Calculated properties

cubic MgZnSn [F-43m] / DFT (PBEsol) / volume 21.4 Å3/atom